Calculated properties

compound & symmetry & experiment & method & remark & formation energy [eV per atom] \\
\hline
In2Ga2Se3S & Fmm2 & - & r2SCAN & - & -0.60 \\
MnSe & P63mc, #186 & MnSe (Fm-3m): formation enthalpy = -154.81 kJ/mol & PBEsol & not the ground state; doubtful: two programs disagree under PBEsol & -0.13 \\
Cd4S3Se & C2/m & - & HSE06 & doubtful: it includes the strain energy of another functional's geometry & -0.64 \\
Ru3Ir2Ni & P3m1, #156 & - & r2SCAN & - & 0.05 \\
MgScRhPt & P-42m, #111 & - & SCAN & doubtful: it includes the strain energy of another functional's geometry & -1.10 \\
Ni4In3Bi3 & Pm, #6 & - & HSE06 & - & -0.01 \\
MgSc2Se & R-3m, #166 & - & PET-OMat-S (machine-learned potential) & - & -0.74 \\
SmRhO3 & Pnma, #62 & - & mBEEF & doubtful: it includes the strain energy of another functional's geometry & -2.22 \\